DFT results

Q: What does r2SCAN meta-GGA give for a (110)-oriented IrCoCdSi surface (No. 99) (slab thickness = 4.0 Å)?
A: The electronic density of states near the Fermi level (within about 0.2 eV) is 0.530 states/eV per atom, the electron spin polarization in an energy window around E_F is -18.72 % and the max. atomic spin moment m_s is 1.648 μ_B.

Q: What does WC give for the (100) surface of PbSn (Pmma) (11.9 Å film)?
A: The electronic density of states near the Fermi level (within about 0.2 eV) is 0.407 states/eV per atom.

Q: What does DFT-LDA give for a 2D slab of ordered HfTe1.5S1.5 (No. 6) (1L)?
A: The electronic density of states near the Fermi level (within about 0.2 eV) is 0.165 states/eV per atom.

Task: estimate the DFT (PBEsol) result for a (111) slab of Rb2SbCl6 (around 12 angstroms thick, outermost rubidium swapped out for sodium).
Answer: electronic density of states near the Fermi level (within about 0.2 eV) 0.370 states/eV per atom

Q: What does r2SCAN meta-GGA give for TaC (tantalum carbide) (No. 216)?
A: The electronic density of states near the Fermi level (within about 0.2 eV) is 0.314 states/eV per atom and the Fermi velocity averaged over the Fermi surface is 7.703 10⁵ m/s.

Task: estimate the r2SCAN+rVV10 result for a (100)-oriented LaNi2Ge2 surface (No. 139) (slab thickness = 8.3 Å).
Answer: electronic density of states near the Fermi level (within about 0.2 eV) 0.592 states/eV per atom

Q: What does LDA (VWN) give for PtNi2Al3 (No. 65)?
A: The electronic density of states near the Fermi level (within about 0.2 eV) is 0.380 states/eV per atom.

Task: estimate the PBE+D3(BJ) result for HfPtSe2Te2 (No. 6).
Answer: electronic density of states near the Fermi level (within about 0.2 eV) 0.246 states/eV per atom

Task: estimate the optB88-vdW result for a (110) slab of AgSe (around 10 angstroms thick, outermost selenium swapped out for bromine).
Answer: electronic density of states near the Fermi level (within about 0.2 eV) 0.772 states/eV per atom

Q: What does DFT (PBE) give for a (001)-oriented rock-salt indium arsenide surface (No. 225) (slab thickness = 8.6 Å)?
A: The electronic density of states near the Fermi level (within about 0.2 eV) is 0.642 states/eV per atom.

Q: What does DFT-LDA give for the (11-20) surface of AgAl (P-6m2) (8.9 Å film) (remark: doubtful)?
A: The electronic density of states near the Fermi level (within about 0.2 eV) is 0.429 states/eV per atom.

Q: What does DFT (PBEsol) give for the (10-10) surface of Ti (P6/mmm) (6.6 Å film)?
A: The electronic density of states near the Fermi level (within about 0.2 eV) is 1.783 states/eV per atom.